Simulation summary

With r2SCAN with HSE06 band edges, we obtain for a Cu-on-Hf substitution in ordered Hf₀.₅Zr₀.₅O₂ in Cmmm (remark: not converged with the cell's size; less sure for a partly filled d or f shell; the host's gap may be too narrow; this method missed its lab check) an acceptor ionization energy (0/-1) of 0.60 eV and an Ec − ε(0/-1) of 4.70 eV. Calculations on a C-on-O substitution in corundum (Al₂O₃) with r2SCAN with HSE06 band edges (remark: a charge may not be stable; an unsure finite-size correction; the carriers may be the host's own; the host's gap may be too narrow) yield an ε(+6/+5) − Ev of 0.07 eV and an Ec − ε(+6/+5) of 8.04 eV.